Calculated properties

In₅AlN₃Sb₃ (No. 156)
functional: PET-OMAD-S (machine-learned potential)
volume per atom: 21.7 Å3/atom